First-principles data

| Formula | Symmetry | Case | Method | Remark | Result |
|---|---|---|---|---|---|
| Be2SnGeBi4 | No. 82 | - | DFT-r2SCAN | - | electronic DOS in a window of about ±0.2 eV centered on the Fermi energy 0.043 states/eV per atom |
| SiMnSe4 | No. 12 | +1% biaxial strain in the (100) plane | rVV10 | - | electronic DOS in a window of about ±0.2 eV centered on the Fermi energy 0.233 states/eV per atom; spin polarisation of the electronic states near the Fermi level -17.26 %; largest single-site spin moment (m_max) 2.860 Bohr magnetons; strain energy per atom 1.508 meV/atom; mean in-plane stress σ∥ (positive = tensile) 1.159 GPa |
| TaZnGa2 | No. 123 | on the lattice of TaZnAl2 | DFT-HSE06 | - | electronic DOS in a window of about ±0.2 eV centered on the Fermi energy 0.458 states/eV per atom |
| Nb5Te4 | No. 87 | +1% biaxial strain in the (001) plane, other dimensions held | DFT-r2SCAN | - | electronic DOS in a window of about ±0.2 eV centered on the Fermi energy 0.571 states/eV per atom; strain energy per atom 2.627 meV/atom; mean in-plane stress σ∥ (positive = tensile) 2.128 GPa |
| Ta3Cr2 | No. 139 | +2.4% biaxial strain in the (001) plane | DFT-PBEsol | - | electronic DOS in a window of about ±0.2 eV centered on the Fermi energy 1.103 states/eV per atom; strain energy per atom 18.80 meV/atom; mean in-plane stress σ∥ (positive = tensile) 8.244 GPa |
| Fe3Pd3Pt2Ni2 | Pm | - | DFT-r2SCAN | - | electronic DOS in a window of about ±0.2 eV centered on the Fermi energy 0.744 states/eV per atom; spin polarisation of the electronic states near the Fermi level -58.37 %; largest single-site spin moment (m_max) 3.244 Bohr magnetons |
| Ta3NbC5 | No. 8 | - | DFT-r2SCAN | - | electronic DOS in a window of about ±0.2 eV centered on the Fermi energy 0.350 states/eV per atom |
| Sn3S4Te2 | No. 156 | - | v2-sregTM | - | electronic DOS in a window of about ±0.2 eV centered on the Fermi energy 0.239 states/eV per atom |
| Mn3Fe2Ni2 | No. 160 | - | optPBE-vdW | - | electronic DOS in a window of about ±0.2 eV centered on the Fermi energy 1.588 states/eV per atom |
| Mg4Au3Ge | No. 166 | - | SCAN | - | electronic DOS in a window of about ±0.2 eV centered on the Fermi energy 0.277 states/eV per atom |
| IrRhSn4 | No. 123 | - | DFT (LDA) | - | electronic DOS in a window of about ±0.2 eV centered on the Fermi energy 0.413 states/eV per atom |
| Mo3Al2 | No. 127 | at 10 GPa | DFT-PBEsol | - | electronic DOS in a window of about ±0.2 eV centered on the Fermi energy 0.794 states/eV per atom |
| CoNi2CuSn4 | No. 156 | +3.38% shear strain between [0001] and [11-20] | HLE17 | - | electronic DOS in a window of about ±0.2 eV centered on the Fermi energy 0.580 states/eV per atom |
| Nb6MoRu | No. 139 | +1.2% shear strain between [110] and [001] | M11-L | - | electronic DOS in a window of about ±0.2 eV centered on the Fermi energy 0.670 states/eV per atom |
| VRu4Ge3 | I4/mmm | - | DFT-r2SCAN | - | electronic DOS in a window of about ±0.2 eV centered on the Fermi energy 0.309 states/eV per atom; largest single-site spin moment (m_max) 0.986 Bohr magnetons |
| Ir3AgCu2 | No. 156 | - | DFT (LDA) | - | electronic DOS in a window of about ±0.2 eV centered on the Fermi energy 0.843 states/eV per atom |
| B2 RuGa | - | - | DFT-PBEsol | - | electronic DOS in a window of about ±0.2 eV centered on the Fermi energy 0.873 states/eV per atom; average Fermi velocity 4.928 10⁵ m/s |
| SnTe (tin monotelluride) | No. 194 | - | TASK | - | electronic DOS in a window of about ±0.2 eV centered on the Fermi energy 0.085 states/eV per atom |
| RuNi4Al5 | No. 156 | at 2 GPa | r²SCAN+rVV10 | - | electronic DOS in a window of about ±0.2 eV centered on the Fermi energy 0.624 states/eV per atom |
| La4Al2O | I4/mmm | - | DFT-PBEsol | - | electronic DOS in a window of about ±0.2 eV centered on the Fermi energy 0.960 states/eV per atom |
| Nb5Ni3 | No. 123 | - | DFT-r2SCAN | - | electronic DOS in a window of about ±0.2 eV centered on the Fermi energy 0.826 states/eV per atom |
| Fe3PtO | No. 221 | spins 120° order | DFT (LDA) | - | electronic DOS in a window of about ±0.2 eV centered on the Fermi energy 1.475 states/eV per atom; largest single-site spin moment (m_max) 1.989 Bohr magnetons; total energy with respect to the ferromagnetically initialised state 219.8 meV per Fe atom |
| AuPbBi | No. 156 | - | SCAN | - | electronic DOS in a window of about ±0.2 eV centered on the Fermi energy 0.418 states/eV per atom; average Fermi velocity 8.889 10⁵ m/s |
| Ge3SSe3Te2 | No. 156 | -1.2% biaxial strain in the (0001) plane | optB88-vdW | - | electronic DOS in a window of about ±0.2 eV centered on the Fermi energy 0.532 states/eV per atom |
| Hf2ReRh | P4/mmm | - | rSCAN | - | electronic DOS in a window of about ±0.2 eV centered on the Fermi energy 0.299 states/eV per atom |
| Ag7Al3 | No. 12 | +0.75% shear strain between [001] and [010] | DFT-r2SCAN | doubtful | electronic DOS in a window of about ±0.2 eV centered on the Fermi energy 0.229 states/eV per atom |
| Fe6CAs2 | No. 162 | at 10 GPa | HSE03 | - | electronic DOS in a window of about ±0.2 eV centered on the Fermi energy 0.451 states/eV per atom; spin polarisation of the electronic states near the Fermi level -34.99 %; largest single-site spin moment (m_max) 2.616 Bohr magnetons |
| Pt3Pd4Sn | No. 12 | - | DFT-r2SCAN | - | electronic DOS in a window of about ±0.2 eV centered on the Fermi energy 0.946 states/eV per atom |
| SrNi2P2 | I4/mmm | - | rMS-RPBEl | - | electronic DOS in a window of about ±0.2 eV centered on the Fermi energy 0.603 states/eV per atom |
| Na3SbTe4 | No. 12 | on the lattice of Ag3SbTe4 | DFT-HSE06 | - | electronic DOS in a window of about ±0.2 eV centered on the Fermi energy 0.539 states/eV per atom |
| Fe2Pd3Pt2Ni | No. 38 | -1.5% uniaxial strain along [010] | DFT-PBEsol | - | electronic DOS in a window of about ±0.2 eV centered on the Fermi energy 1.032 states/eV per atom; spin polarisation of the electronic states near the Fermi level -37.20 %; largest single-site spin moment (m_max) 2.909 Bohr magnetons; stress along the uniaxial loading direction (positive for tension) -4.285 GPa |
| LaCuAl4Ge2 | No. 166 | - | r²SCAN+SOC | - | electronic DOS in a window of about ±0.2 eV centered on the Fermi energy 0.178 states/eV per atom |